First-principles data

solid In2(tmeda)(Me)6, molecular crystal, space group P21/c, 2 formula units per primitive cell, hypothetical packing copied from the Ga analogue by PBE0-D4//rev-vdW-DF2 (remark: the same calculation in rev-vdW-DF2 missed its lab check on differences between like compounds; the real compound may be bridged, and far less volatile) → static sublimation energy without vibrational contributions 108.6 kJ/mol, ΔH_sub(298 K) 101.9 kJ/mol, ΔE_disp (D4 part of the static sublimation energy) 114.7 kJ/mol
hydroxylated α-cristobalite SiO2(101) with 4.9 single silanols per nm², reaction O-Mg(C5H5)* + NH3 → O-Mg(NH2)* + CpH (co-reactant's ligand exchange; following O-H* + MgCp2 → O-Mg(C5H5)* + CpH; the grafted Mg is bonded to one O and one OH of the surface), 1.63 nm² cell by rev-vdW-DF2//r²SCAN+rVV10 (remark: r2SCAN+rVV10 missed its lab check on barriers; other bonds change too) → energy barrier of the reverse surface reaction, from adsorbed products 1.42 eV
amorphous Si3N4 with surface densities of 4.3 NH2 and 4.3 NH per nm², reaction [C2H3O2]* + Mo(NtBu)2(NMe2)2 → NMe2* + [C2H3O2]Mo(NtBu)2(NMe2) (Mo(NtBu)2(NMe2)2 = bis(tert-butylimido)bis(dimethylamido)molybdenum) at a full inhibitor layer of acetic acid (bound by AcOH + NH2* → C2H3O2* + NH3; 4.3 per nm²), 1.16 nm² cell by r²SCAN+rVV10 (remark: not checked against measurements; an unconfirmed saddle; crowded by its periodic images; its edge-sharing tetrahedra may be unusually reactive; one patch of a glass that a learned potential made; other bonds change too; the slab has a lower form) → transition-state energy relative to the adsorbed state 2.30 eV
ML α-In2Se3, at +4% biaxial strain, relaxed from a polar start, fourfold metal below and sixfold above by r²SCAN+rVV10 (remark: not checked against measurements) → lattice parameter 4.192 angstrom, thickness d (outermost atomic plane to outermost atomic plane) 6.55 angstrom, height of the middle anion above the metals' mean 0.441 Å, vertical electric polarisation P_2D (upwards taken as positive) -11.28 pC/m, electrostatic potential step ΔV (upper minus lower vacuum) -1.274 V, mean in-plane 2D stress (positive if tensile) 3.57 N/m
P42/mnm phase of SnO2 in which zirconium substitutes for 2.08% of the tin atoms (5.7×10²⁰ dopants per cm³), periodic array of neutral dopants, at the undoped r2SCAN lattice, no spin-orbit coupling by DFT-r2SCAN (remark: not checked against measurements) → electron–dopant scattering potential (rms matrix element × cell volume) for states 0.57 Å⁻¹ apart and 1.07 eV from the band edge 60 eV Å³
C6H6(ads) layer on hex-MoSi2(10-11) (Si-term.), 1.78 nm² cell by r²SCAN+rVV10//rev-vdW-DF2 (remark: not checked against measurements) → mean energy of adsorption per adsorbed species at 0.6 nm⁻² (more negative = stronger binding, zero = unbound) -0.52 eV, mean energy of adsorption per adsorbed species at 1.1 nm⁻² (more negative = stronger binding, zero = unbound) -0.52 eV, mean energy of adsorption per adsorbed species at 1.7 nm⁻² (more negative = stronger binding, zero = unbound) -0.53 eV, mean energy of adsorption per adsorbed species at 2.2 nm⁻² (more negative = stronger binding, zero = unbound) -0.54 eV, mean energy of adsorption per adsorbed species at 2.8 nm⁻² (more negative = stronger binding, zero = unbound) -0.52 eV, mean energy of adsorption per adsorbed species at 3.4 nm⁻² (more negative = stronger binding, zero = unbound) -0.52 eV
Cu [Fm-3m], free-standing 0.21 nm thick (111) film, 1 atomic layer by RPBE on rescaled r²SCAN geometries (remark: this method missed its lab check on elements' work functions) → work function 4.69 eV
cubic Rh [#225], substitutional Mo impurity by DFT-r2SCAN → Mo Bader charge 1.09 e, atomic magnetic moment of molybdenum 0.0 Bohr magnetons, trace of the relaxation volume tensor 1.5 Å3, closest Mo-Rh contact 2.67 angstrom
bare InAs(110) surface, surface In atom (bonded to 3 As; 0.7 Å below the surface's top heavy atom; one of 6 alike) by r²SCAN on r²SCAN+rVV10 geometries → Bader charge on In in the ground state 0.72 e, q_Bader(In) with the core hole (hole charge included) 0.77 e
Co on Ti(0001) in pseudomorphic registry, 1 monolayer by r²SCAN+rVV10 (remark: the slab's magnetism may be an artefact) → work function 4.01 eV, shortest adlayer–Ti(substrate) interatomic distance, first adlayer 2.44 angstrom, abs(μ_spin) per atom (Hirshfeld, top layer) 1.71 Bohr magnetons, d-band center of the top layer relative to the Fermi level -1.52 eV
diamond cubic Si [Fd-3m], interstitial Nb, in its lowest form at each charge by DD-r²SCAN → charge-state transition level (0/-1) referenced to the VBM 0.89 eV, ∂(ε(0/-1) − E_VBM)/∂P -16 meV/GPa, pressure coefficient of the energy separation from the (0/-1) level up to the CBM -1 meV/GPa; vs experimental value: Si (Fd-3m): defect level below the conduction band 0.28 eV (single crystal, for Nb, acceptor, interstitial, DLTS)
one W atom on defect-free freestanding single-layer 1H-MoTe2, where it lands, in a periodic sheet of 63 atoms by r²SCAN+rVV10 → top filled electronic level, measured from the vacuum level on the side where the atom sits -4.64 eV, lowest unoccupied eigenvalue aligned to the electrostatic vacuum potential on the atom's side -4.02 eV
dissociative electron attachment to gas-phase ZnFI yielding ZnF⁻ + I by CCSD(T)//ωB97X-D3(BJ) (remark: not checked against measurements) → Eth (thermochemical, 0 K) 1.33 eV
cluster of 2 Mo atoms on a single layer of 1T-PtSe2, lowest flat-lying form by r²SCAN+rVV10 → shortest intracluster Mo–Mo distance 2.07 angstrom, nearest-neighbor distance to a surface Se atom 2.58 angstrom, net Bader charge of the cluster 0.79 e, net spin magnetization of the cluster by Hirshfeld partitioning 0.7 Bohr magnetons, adhesion energy from a single-point free-cluster reference at the supported geometry (positive if bound) 2.16 eV
two-atom system of uncharged C and Mn in free space, lowest electronic state found, head-on collision, by centre-of-mass energy by scalar-relativistic r²SCAN (remark: not checked against measurements) → closest-approach distance at 1000 eV 0.3326 angstrom, closest-approach distance at 3000 eV 0.2054 angstrom
the gas-phase dissociative electron attachment e⁻ + GeMe(NMe2) → Ge(NMe2)⁻ + CH3 by CCSD(T)//ωB97X-D3(BJ) (remark: not checked against measurements; a ground state's spin is unsure) → Eth (thermochemical, 0 K) 2.40 eV
gas-phase dissociative electron attachment e⁻ + AlMe2(dmp) → AlMe2⁻ + dmp, dmp: 3-dimethylaminopropyl by ωB97M-V//ωB97X-D3(BJ) (remark: not checked against measurements) → Eth (thermochemical, 0 K) 3.56 eV
hexagonal InN [#186], a+c mixed-character threading dislocation, Burgers vector 1/3⟨11-23⟩, line along [0001], glide plane (1-100), core structure: 5/7 ring, dipole array with cores 21 Å apart by DFT-r2SCAN (remark: not checked against measurements) → (ΔV/V_bulk)_min of the atomic Voronoi cells at the core -9.9 %, max. ΔV/V_bulk of the atomic Voronoi cells at the core 12.1 %
splitting of a free SCl2 molecule into neutral SCl and Cl fragments by r²SCAN-D4//ωB97X-D3(BJ) (remark: not checked against measurements) → bond dissociation energy at 0 K 2.59 eV
the gas-phase dissociation SiCl3(NMe2)⁺ → SiCl3 + NMe2⁺ by ωB97M-V//ωB97X-D3(BJ) (remark: not checked against measurements; a ground state's spin is unsure; the ion is taken intact, though it has a lower isomer) → 0 K dissociation energy 4.47 eV
the reaction Mo(NH)Cl* → MoNCl* + H* on Mo/N-terminated β-Mo2N(001) by harmonic transition-state theory on r²SCAN+rVV10//rev-vdW-DF2 (remark: the same calculation in rev-vdW-DF2 missed its lab check on barriers) → log10(k1/s⁻¹), forward step, T = 200 °C 2.5, log10(k1/s⁻¹), forward step, T = 300 °C 4.4, log10(k1/s⁻¹), forward step, T = 400 °C 5.7, log10(k_rev/s⁻¹) at 300 °C, per site at unit coverages 3.5
adsorbed Co(CO)3(NO) on CoSi(100) (mixed Co/Si termination, Cl precoverage 6.8 nm⁻²), 1.17 nm² cell by rev-vdW-DF2 (remark: this method missed its lab check on clean surfaces; the surface itself rearranges; a bond is so stretched that an adsorbate may be little more than its pieces; the layer rearranges into a higher form than its reference, and a lower one may exist; a pose with a barely broken bond is lower; an adsorbed state may be short-lived; it may split as it lands) → change in adsorption energy relative to the clean surface (positive = weaker binding) 0.57 eV
wurtzite GaN [#186], gallium–nitrogen divacancy, in its lowest form at each charge by DD-r²SCAN (remark: not checked against measurements) → Ω_rel for q = -2 with EF at the valence-band maximum -2.1 Å3, relaxation volume for q = -2, EF at the CBM -14.1 Å3, dΔE_f/dε for (001) in-plane biaxial strain (positive in tension), q = -2, εF = 0 at the VBM 123 meV/%, linear coefficient of E_f(ε) for uniaxial stress in the [100] direction, ε > 0 in tension, charge state -2, εF at the VBM 41 meV/%
two-atom system of uncharged B and Cs in free space, lowest electronic state found, spin-unrestricted by scalar-relativistic Hartree-Fock (remark: the basis may hold a barely bound electron too tightly; unlike r2SCAN's) → number of excess majority-spin electrons at a distance of 0.15 Å 2